zinc-blende SiGe in F-43m, +2.4% biaxial strain in the (110) plane by DFT-PBEsol → lowest optical phonon at the zone centre (negative if imaginary) 384.0 cm⁻¹, mean lattice thermal conductivity at 300 K 95.17 W/(m K), mean lattice thermal conductivity at 300 K with a single isotope of each element 134.2 W/(m K)
InGa3AlAs2Sb3 in Cm, at 3 GPa by PET-MAD-S 1.6 (machine-learned potential) → lowest optical phonon at the zone centre (negative if imaginary) 39.48 cm⁻¹
MnRhPtGa in F-43m by DFT-r2SCAN → lowest optical phonon at the zone centre (negative if imaginary) 149.2 cm⁻¹
Cd2STe in R-3m by DFT-PBEsol → lowest optical phonon at the zone centre (negative if imaginary) 43.93 cm⁻¹
SnPdY in P$\bar{6}$2m by DFT-r2SCAN → lowest optical phonon at the zone centre (negative if imaginary) 93.65 cm⁻¹
SrO$_2$ in Immm, at the lattice parameters of CaO$_2$ by DFT-PBEsol → lowest optical phonon at the zone centre (negative if imaginary) 233.7 cm⁻¹
PtNi$_4$Ti in F$\bar{4}$3m by SevenNet-l3i5 (machine-learned potential) → lowest optical phonon at the zone centre (negative if imaginary) 84.14 cm⁻¹
RhIr$_2$Ta$_3$Zr$_6$ in Cmmm, under biaxial strain of +2.25% in the (100) plane by PET-OMAD-S (machine-learned potential) → lowest optical phonon at the zone centre (negative if imaginary) 46.08 cm⁻¹
Pt$_3$Pd in I4/mmm, at the lattice parameters of PdCu$_3$ by DFT-r2SCAN → lowest optical phonon at the zone centre (negative if imaginary) 182.6 cm⁻¹, resistivity from phonons at 300 K (in the basal plane) 4.976 μΩ cm, resistivity from phonons at 300 K (along c) 6.864 μΩ cm, electron-phonon coupling constant λ 0.340, electrons' mean free path at 300 K 10.07 nm
Au$_3$Pt in Pm$\bar{3}$m, at the lattice parameters of PtPd$_3$ by DFT-r2SCAN → lowest optical phonon at the zone centre (negative if imaginary) 126.1 cm⁻¹, electron-phonon coupling constant λ 0.101, electrons' mean free path at 300 K 47.51 nm
CdZnPt$_8$Co$_2$ in I4/mmm, at a pressure of 10 GPa by DFT-r2SCAN → lowest optical phonon at the zone centre (negative if imaginary) -43.00 cm⁻¹
In$_2$NiAgAu$_2$ in P$\bar{4}$m2 by DFT-r2SCAN → lowest optical phonon at the zone centre (negative if imaginary) 52.29 cm⁻¹
D019 Ir$_3$Mo, under biaxial strain of +1.5% in the (0001) plane by PET-OMat-S (machine-learned potential) → lowest optical phonon at the zone centre (negative if imaginary) 84.34 cm⁻¹
WMoSc$_2$Mg$_2$O$_8$ in C2/m by DFT-HSE06 (remark: not the ground state) → lowest optical phonon at the zone centre (negative if imaginary) -213.1 cm⁻¹
Ga$_2$PdCuTi$_2$ in P$\bar{6}$m2 by DFT-PBEsol → lowest optical phonon at the zone centre (negative if imaginary) 96.58 cm⁻¹, resistivity from phonons at 300 K (in the basal plane) 91.43 μΩ cm, resistivity from phonons at 300 K (along c) 17.32 μΩ cm, electron-phonon coupling constant λ 0.574, electrons' mean free path at 300 K 2.729 nm
Ti2MnB6 in R-3m by DFT-PBEsol → lowest optical phonon at the zone centre (negative if imaginary) 201.4 cm⁻¹
PbNi$_2$Sc$_2$ in Immm by DFT-r2SCAN → lowest optical phonon at the zone centre (negative if imaginary) 71.13 cm⁻¹
AlBN2 in P3m1, at 5 GPa by DFT-PBEsol → lowest optical phonon at the zone centre (negative if imaginary) 301.0 cm⁻¹, mean lattice thermal conductivity at 300 K 46.77 W/(m K), lattice thermal conductivity across the c axis at 300 K 42.07 W/(m K), lattice thermal conductivity along the c axis at 300 K 56.18 W/(m K), mean lattice thermal conductivity at 300 K with a single isotope of each element 47.32 W/(m K)
InAu$_3$ in Pmmn, at a pressure of 6 GPa by DFT-PBEsol → lowest optical phonon at the zone centre (negative if imaginary) 50.92 cm⁻¹
RhVGe in F$\bar{4}$3m by DFT-HSE06 → lowest optical phonon at the zone centre (negative if imaginary) 228.6 cm⁻¹
AlYN$_2$ in P3m1 by DFT-r2SCAN → lowest optical phonon at the zone centre (negative if imaginary) 175.3 cm⁻¹, mean lattice thermal conductivity at 300 K 20.71 W/(m K), lattice thermal conductivity across the c axis at 300 K 21.92 W/(m K), lattice thermal conductivity along the c axis at 300 K 18.29 W/(m K), mean lattice thermal conductivity at 300 K with a single isotope of each element 20.72 W/(m K)
Al$_4$Co$_3$Ru in P4/mmm by HISS → lowest optical phonon at the zone centre (negative if imaginary) 127.4 cm⁻¹
In$_3$AlP$_3$Bi in Cm by GAM → lowest optical phonon at the zone centre (negative if imaginary) 29.82 cm⁻¹
In$_6$As$_5$N in P31m, +1% biaxial strain in (10$\bar{1}$0), no Poisson relaxation by DFT-r2SCAN → lowest optical phonon at the zone centre (negative if imaginary) 47.74 cm⁻¹
LaCrSi2 in Cmcm by SevenNet-0 (machine-learned potential) (remark: not the ground state) → lowest optical phonon at the zone centre (negative if imaginary) 71.07 cm⁻¹
Pb$_3$Si$_{11}$ in I$\bar{4}$m2 by DFT-PBEsol (remark: metallic, and in good metals electrons carry most of the heat; the lattice part leaves out scattering by electrons, so may be too high) → lowest optical phonon at the zone centre (negative if imaginary) 32.57 cm⁻¹, mean lattice thermal conductivity at 300 K 15.13 W/(m K), lattice thermal conductivity across the c axis at 300 K 20.36 W/(m K), mean lattice thermal conductivity at 300 K with a single isotope of each element 15.48 W/(m K)
NiAu2AgIn in P3m1 by DFT-r2SCAN → lowest optical phonon at the zone centre (negative if imaginary) 62.61 cm⁻¹
HfSn2Te6 in P-3m1, -1% biaxial strain in the (0001) plane by r2SCAN+D3(BJ) → lowest optical phonon at the zone centre (negative if imaginary) 14.46 cm⁻¹
InSbGeTe$_4$ in R3m, under biaxial strain of +2% in the (0001) plane by rVV10 → lowest optical phonon at the zone centre (negative if imaginary) -35.17 cm⁻¹
MgScInAl in Pmmm by DFT-PBEsol → lowest optical phonon at the zone centre (negative if imaginary) 141.5 cm⁻¹, electron-phonon coupling constant λ 0.166, electrons' mean free path at 300 K 19.99 nm
Sn5Si2C in P3m1, at 4 GPa by DFT-HSE06 → lowest optical phonon at the zone centre (negative if imaginary) 30.49 cm⁻¹
NiMnO$_2$ in Cmmm, at a pressure of 8 GPa by DFT-PBEsol → lowest optical phonon at the zone centre (negative if imaginary) -125.9 cm⁻¹